First-principles data

1. CoRh6Pt (P4/mmm): r²SCAN ρλ along the worst axis 11.2 ×10⁻¹⁶ Ω m²
2. RbKZnH4 (Cmcm): r²SCAN shifted to the HSE06 gap direct absorption edge (α = 1 μm⁻¹) 5.08 eV, theoretical offset of the absorption onset above the band gap 0.77 eV, direct absorption edge (α = 10 μm⁻¹) 5.50 eV, α at 589 nm (direct transitions only) 0.00 per μm, photovoltaic efficiency limit of a 0.5 μm film from direct optical transitions 0.0 %
3. La2SiP (Cmcm): r²SCAN+rVV10 barycentre of the filled part of the P 3p band referenced to the Fermi energy -2.31 eV
4. monoclinic BiZnCa2As (#11): r²SCAN+rVV10 average volume per atom 28.0 Å³/atom
5. monoclinic Sn2BiAgS4 (#10): r²SCAN average volume per atom 23.3 Å³/atom
6. tetragonal Pt3Co (#123): r²SCAN absolute value of the spin moment μS at the Co site (SOC included) 2.23 μ_B, net μ_spin (SOC) 2.89 μB per formula unit
7. RbInAs (C2/m): r²SCAN+rVV10 CBM effective mass 0.27 m_0
8. monoclinic C12H13ClO (#9): r²SCAN+rVV10 ⟨V_Bader⟩(C) 10.5 Å3, ⟨V_Bader⟩(H) 7.2 Å3, ⟨V_Bader⟩(O) 15.7 Å3, ⟨V_Bader⟩(Cl) 29.8 Å3
9. trigonal ZrH2P2O6 (#147): r²SCAN+rVV10 shifted to the HSE06 gap long-wavelength index of refraction 1.70, high-frequency dielectric constant 2.90, index of refraction n for 589 nm light 1.72, birefringence in the long-wavelength limit 0.066, Δn(589 nm) 0.069, νd 49
10. tetragonal Ag2Sr4N (#139): r²SCAN hyperbolic bandwidth 0.00 eV, mean interband ε″ (800–2500 nm) 18
11. tetragonal Ir9NiMn2 (#123): r²SCAN ⟨V_Bader⟩(Mn) 8.9 Å3, ⟨V_Bader⟩(Ni) 9.5 Å3, ⟨V_Bader⟩(Ir) 15.3 Å3
12. Ni4CBi2 (I4/mmm): r²SCAN per-atom electron population of the occupied Ni(3d) states 8.8, barycentre of the filled part of the Ni 3d band referenced to the Fermi energy -2.03 eV, per-atom electron population of the occupied C(2p) states 3.5, barycentre of the filled part of the C 2p band referenced to the Fermi energy -5.94 eV, per-atom electron population of the occupied Bi(6s) states 1.9, barycentre of the filled part of the Bi 6s band referenced to the Fermi energy -11.28 eV
13. VSe2 (C2/m): r²SCAN+rVV10 nearest-neighbour bond length d(V–Se) 2.48 Å
14. monoclinic CuBiF5 (#15): r²SCAN effective hole mass parallel to b 3.2 m_0, hole effective mass at 10° from the normal to the bc plane 13 m_0, hole mass 10° off the c-axis 21 m_0
15. Ti4TaNb2 (P-1): r²SCAN Drude plasma frequency 3.59 eV, r.m.s. Fermi speed 2.44 ×10⁵ m/s, figure of merit ρ0λ 10.3 ×10⁻¹⁶ Ω m², smallest intraband plasma frequency 3.38 eV, maximum Drude plasma frequency 3.78 eV, ρ0λ along the best axis 9.60 ×10⁻¹⁶ Ω m²
16. tetragonal Hf3Si (#139): r²SCAN electric field gradient (EFG) Vzz at silicon nuclei 0.68 ×10²¹ V/m², η of the EFG at Si 0.00
17. tetragonal PtNi2Ti2 (#127): r²SCAN incompressibility 203 GPa
18. Sc2Ru3Sn (P-3m1): r²SCAN unscreened Drude ħω_p 4.59 eV, smallest principal Drude plasma energy ħω_p 4.40 eV, lowest plasmon frequency 13.47 eV, solar absorptance at zero transmittance 48 %, visible light transmittance of a 10 nm film 25 %, hyperbolic bandwidth 0.00 eV
19. tetragonal Zn3Zr2 (#127): r²SCAN per-atom electron population of the occupied Zr(4d) states 3.5, barycentre of the filled part of the Zr 4d band referenced to the Fermi energy -1.59 eV, per-atom electron population of the occupied Zn(3d) states 9.9, barycentre of the filled part of the Zn 3d band referenced to the Fermi energy -7.28 eV
20. hexagonal Pd2La2AsP (#187): r²SCAN 5d-projected local density of states at the Fermi level per eV per lanthanum atom 0.27, 4f-projected local density of states at the Fermi level per eV per lanthanum atom 0.023, 4d-projected local density of states at the Fermi level per eV per palladium atom 0.033, 4s-projected local density of states at the Fermi level per eV per arsenic atom 0.002, 4p-projected local density of states at the Fermi level per eV per arsenic atom 0.061, 3p-projected local density of states at the Fermi level per eV per phosphorus atom 0.055
21. trigonal MoMgF6 (#163): r²SCAN+U shifted to the HSE06 gap theoretical offset of the absorption onset above the band gap 2.92 eV, direct absorption edge (α = 10 μm⁻¹) 5.40 eV, α at 589 nm (direct transitions only) 0.00 per μm, photovoltaic efficiency limit of a 0.5 μm film from direct optical transitions 0.3 %
22. monoclinic Cu3AsSeS3 (#8): r²SCAN barycentre of the filled part of the Se 4p band referenced to the Fermi energy -3.86 eV, per-atom electron population of the occupied S(3p) states 4.7, barycentre of the filled part of the S 3p band referenced to the Fermi energy -4.52 eV
23. orthorhombic MnYbGe (#62): r²SCAN interband ε2 at 3 eV 13, interband ε2 at 5 eV 8.0
24. monoclinic InRh2Ca2 (#15): r²SCAN ⟨V_Bader⟩(Ca) 14.5 Å3, ⟨V_Bader⟩(Rh) 28.3 Å3, ⟨V_Bader⟩(In) 25.6 Å3
25. orthorhombic Pd3Rh2V3 (#71): r²SCAN average volume per atom 14.2 Å³/atom
26. Li6Ru2O7 (P-1): r²SCAN nearest-neighbour bond length d(Li–O) 1.91 Å, nearest-neighbour bond length d(Ru–O) 1.95 Å
27. rhombohedral YbCsS2 (#166): r²SCAN+rVV10 ⟨V_Bader⟩(Cs) 34.6 Å3, ⟨V_Bader⟩(Yb) 14.7 Å3, ⟨V_Bader⟩(S) 31.3 Å3
28. orthorhombic Ni4U3P4 (#71): r²SCAN 6d-projected local density of states at the Fermi level per eV per uranium atom 0.45, 5f-projected local density of states at the Fermi level per eV per uranium atom 1.88, 3d-projected local density of states at the Fermi level per eV per nickel atom 0.47, 3p-projected local density of states at the Fermi level per eV per phosphorus atom 0.17
29. monoclinic ZnIr2Mg (#12), 193Ir Mössbauer effect: r²SCAN Ir isomer shift relative to Ir metal -0.18 mm/s
30. monoclinic Cd3LiKO4 (#8): r²SCAN shifted to the HSE06 gap theoretical offset of the absorption onset above the band gap 0.03 eV, direct absorption edge (α = 10 μm⁻¹) 2.76 eV, α at 589 nm (direct transitions only) 1.9 per μm, photovoltaic efficiency limit of a 0.5 μm film from direct optical transitions 20.8 %
31. tetragonal AgZrMg (#129): r²SCAN nearest-neighbour bond length d(Mg–Ag) 2.83 Å, nearest-neighbour bond length d(Zr–Ag) 3.01 Å
32. rhombohedral ScInB2O6 (#148): r²SCAN bulk modulus divided by modulus of rigidity 2.12, longitudinal speed of sound 7.96 km s⁻¹, transverse sound velocity 4.28 km s⁻¹, average sound velocity 4.78 km s⁻¹, θD 655 K, glass limit of κ_lat 1.9 W m-1 K-1